Computed values

At the HSE06+D3 level, a 2D form of WMoSSe3 (P2/m) (1 layer) (remark: doubtful) shows an electron affinity χ of 3.51 eV.